First-principles data

Crystal; System; Method; Remark; Result
clean Ru(0001); "reaction Hf(NMe2)4 → Hf(NMe2)3* + NMe2* (Hf(NMe2)4 = tetrakis(dimethylamido)hafnium) at a full inhibitor layer of CF3COOH (bound by CF3COOH → C2O2F3* + ½ H2; 6.3 per nm²), less one molecule per cell,, 1.57 nm² surface unit cell"; r2SCAN+rVV10; the inhibitors move aside, over an unknown barrier; "d(Hf–N) of the reacting pair at the TS 3.07 Å; d(N–Ru) of the reacting pair at the TS 3.15 Å"
bare Cu(111); "reaction HfCp(NMe2)3 → Hf(C5H5)(NMe2)2* + NMe2* (HfCp(NMe2)3 = (cyclopentadienyl)tris(dimethylamido)hafnium) at a full inhibitor layer of methanesulfonic acid (bound by MeSO3H → CH3SO3* + ½ H2; 5.4 per nm²), 1.48 nm² cell"; r2SCAN+rVV10; "a surface atom is drawn up, over an unknown barrier; an inhibitor lifts off the surface, over an unknown barrier; an unconfirmed saddle; includes a rearrangement of the surface; the inhibitors move aside, over an unknown barrier; the reference layer relaxed to a lower form"; "d(Hf–N) of the reacting pair at the TS 3.87 Å; d(Hf–Cu) of the reacting pair at the TS 4.11 Å; d(N–Cu) of the reacting pair at the TS 2.52 Å"